DFT results

PBEsol+DMFT at 600 K with a fixed double counting predicts that NbV₂C (Cmcm) has a minimum of the magnetic-ion character at the VBM and at the CBM (DMFT, 0 if gapless or if the gap is set by a wide band) of 0.00 %.

r2SCAN meta-GGA gives Mn3PtSb2 (P-4m2) a bulk modulus B0 of 82 GPa.

r2SCAN meta-GGA gives In₂WN₄ (R-3) an average volume per atom of 16.7 A^3/atom.

r2SCAN meta-GGA gives the (112) surface of BaZrO3 (I4/mcm) a surface energy per unit area of 1.32 J m-2.